Simulation summary

magnesium cadmium zinc oxide (MgCdZn4O6) (#146)
functional: PBE
alloy formation enthalpy from the R3 parent compounds MgZn2O3 and CdZn2O3: -1.793 meV/atom